cyclo[CH2CHCHCHCHCH] adsorbed on Mo(321) by optB88-vdW//rev-vdW-DF2 (remark: the same calculation in rev-vdW-DF2 missed its lab check) -> formation energy (reference species: CH4(g), H2(g)) 3.95 eV
adsorbed CH2C(C)CH2O on Ru(10-15) by optB88-vdW//rev-vdW-DF2 (remark: the same calculation in rev-vdW-DF2 missed its lab check) -> energy of formation from CH4(g), H2O(g) and H2(g) 2.83 eV
interstitial oxygen near the interface between amorphous HfO2 and the underlying amorphous InGaZn4O7, 2.8 Å into the amorphous InGaZn4O7 from interface 1, bonded to 1 In + 1 O + 1 Zn at charge +1, bonded to 1 Ga + 3 Zn at charge -2, Fermi level at the VBM of amorphous InGaZn4O7, against O2 molecules by hybrid DFT (HSE06) (remark: one site in one model; the defect moves or rebonds away from this site; its depth differs with its charge; not checked against measurements) -> E_form(q = -1) 3.10 eV
peroxide center from intrinsic hole trapping (q = +2) in amorphous indium-gallium-zinc oxide with a metal atom ratio of 10:1:1, within a few angstroms of one oxygen site at the valence band top, originally bonded to zinc at 1.99 Å and indium at 2.00 and 2.05 Å, Fermi level at the conduction band bottom, relative to the film without the defect by hybrid DFT (HSE06) (remark: a learned potential made the glass; not checked against measurements, and a related check on crystals missed; one site in one model; includes a lasting rearrangement of the glass) -> E_form, charge state +2 2.54 eV
amorphous InGaZnO4 (quenching rate = 270 K/ps) with one O atom replaced by N, at an O site with original Ga–O bonds of 1.90 and 2.04 Å and In–O bonds of 2.12 and 2.30 Å, EF at the CBM, referenced to ½N2 and ½O2 by HSE06 (relaxed in HSE06) (remark: a learned potential made the glass; not checked against measurements, and a related check on crystals missed; one site in one model) -> E_form, charge state +1 5.20 eV, E_form, charge state 0 4.94 eV, E_form, charge state -1 3.98 eV
interstitial molecular O2 in amorphous indium zinc oxide (In:Zn = 1:2), at a site beside a void where it rests at charge 0 as a triplet O2 molecule, with O bonded to no metal, and O bonded to Zn at 2.34 Å, Zn at 2.44 Å, Fermi level at the conduction band minimum, against O2 gas by HSE06 (relaxed in HSE06) (remark: a learned potential made the glass; not checked against measurements, and a related check on crystals missed; without dispersion; one site in one model; includes a lasting rearrangement of the glass) -> E_form, charge state 0 1.47 eV
CHCCH adsorbed on TiN(100) exposing both N and Ti atoms by RPBE//rev-vdW-DF2 (remark: the same calculation in rev-vdW-DF2 missed its lab check) -> formation energy (reference species: CH4(g), H2(g)) 5.96 eV
B2 adsorbed on Al/Sc-terminated Al3Sc(111) by r2SCAN+rVV10//rev-vdW-DF2 (remark: the same calculation in rev-vdW-DF2 missed its lab check; the surface itself rearranges; an adsorbed atom has sunk below the surface) -> formation energy (reference species: BH3(g), H2(g)) -1.52 eV
CHNH2* on Si-terminated t-MoSi2(112) by RPBE//rev-vdW-DF2 (remark: the same calculation in rev-vdW-DF2 missed its lab check; the surface itself rearranges) -> energy of formation from CH4(g), NH3(g) and H2(g) 1.89 eV
F_O defect in a-In-Ga-Zn-O with a cation ratio of In:Ga:Zn = 3:1:2, O site with Ga–O = 1.80 Å and In–O = 2.07, 2.24 Å before defect formation, EF = E_CBM, chemical potentials from ½F2 and ½O2 by hybrid DFT (HSE06) (remark: a learned potential made the glass; not checked against measurements; one site in one model; the ion has left its site, so it's more like an interstitial near a neutral vacancy) -> E_form, charge state -1 0.17 eV
Mo(HF)(NH) on β-Mo2N(001) with both Mo and N atoms in the terminating layer by r2SCAN+rVV10//rev-vdW-DF2 (remark: the same calculation in rev-vdW-DF2 missed its lab check; some starts fell apart, so it may be short-lived) -> formation energy relative to Mo(s), HF(g), NH3(g) and H2(g) 0.36 eV
Ir(111) slab with adsorbed atomic H by rev-vdW-DF2 (remark: this method missed its lab check) -> ΔEf (vs. H2(g)) -0.50 eV
SiH2N(C(CH3)(NCH(CH3)2))(CH(CH3)2)(ads) on CoSi2(110) with Co/Si surface termination by rev-vdW-DF2 (remark: this method missed its lab check) -> energy of formation from CH4(g), NH3(g), SiH4(g) and H2(g) 4.52 eV
interstitially incorporated N2 molecule in amorphous-phase Ga2O3, void-adjacent site where it sits as molecular N2 in charge state 0, neither N bonded to a metal, EF at the CBM, relative to N2 gas by DFT (r2SCAN) (remark: a learned potential made the glass; not checked against measurements; without dispersion; one site in one model) -> E_form, charge state 0 -0.01 eV
HCOO adsorbed on Rh(111) precovered with 1.9 (Cp) per nm², 1.57 nm² cell by rev-vdW-DF2 (remark: this method missed its lab check on clean surfaces) -> energy of formation from H2O(g), CH4(g) and H2(g) 1.02 eV
an O vacancy in amorphous In-Ga-Zn oxide (In:Ga:Zn = 2:1:3), mean over 3 sites with 1 In + 1 Ga + 2 Zn around the O site, Fermi level at the conduction band minimum, against ½O2 by hybrid DFT (HSE06) (remark: a learned potential made the glass; not checked against measurements; some of its traps are shallow in r2SCAN, and may ionise in a larger cell) -> E_form, charge state 0 3.41 eV
C2H5 adsorbed on Co(0001) by optB88-vdW//rev-vdW-DF2 (remark: the same calculation in rev-vdW-DF2 missed its lab check) -> formation energy (reference species: CH4(g), H2(g)) 1.09 eV
one H atom captured in an O vacancy in a-InGaZnO_x (In:Ga:Zn = 1:4:1), site-averaged, Fermi level at the conduction band minimum (n-type limit), ½O2 and ½H2 references by DFT (r2SCAN) (remark: a learned potential made the glass; not checked against measurements) -> E_form, charge state +1 3.51 eV
CCHCC adsorbed on Al/Ir-terminated IrAl(110) by RPBE//rev-vdW-DF2 (remark: the same calculation in rev-vdW-DF2 missed its lab check) -> formation energy (reference species: CH4(g), H2(g)) 7.72 eV
interstitial O2 molecule in amorphous In-Ga-Zn oxide (In:Ga:Zn = 1:3:2), site beside a cavity, triplet O2 when q = 0, no metal–O bond at either end, n-type limit with EF at the CBM, vs. O2 gas by HISS (remark: a learned potential made the glass; not checked against measurements, and a related check on crystals missed; without dispersion; one site in one model) -> E_form, charge state 0 0.75 eV, E_form, charge state -1 0.00 eV, E_form, charge state -2 -0.81 eV
V_O defect in the interface region of a-HfO2 on a-InGa3Zn2O8, site with 2 Hf and 1 In neighbors in amorphous HfO2, 0.2 Å away from interface 1, electron chemical potential at the a-InGa3Zn2O8 VBM, with respect to O2 molecules by HISS (remark: one site in one model; includes a wider rearrangement of the stack; a lower structure may be missing; not checked against measurements) -> E_form(q = +2) -4.67 eV
cyclo[CH2CH2CH2CH2CH] adsorbed on Ru/Si-terminated CsCl-type RuSi(110) by optB88-vdW//rev-vdW-DF2 (remark: the same calculation in rev-vdW-DF2 missed its lab check) -> formation energy (reference species: CH4(g), H2(g)) 3.58 eV
cyclo[CH2CH2CH2CH2CH2CH] adsorbed on Si-terminated C49-TiSi2(021) (axes a < c < b) by RPBE//rev-vdW-DF2 (remark: the same calculation in rev-vdW-DF2 missed its lab check) -> formation energy (reference species: CH4(g), H2(g)) 5.39 eV
adsorbed CH2N on Cu(111) by RPBE//rev-vdW-DF2 (remark: the same calculation in rev-vdW-DF2 missed its lab check) -> energy of formation from CH4(g), NH3(g) and H2(g) 2.79 eV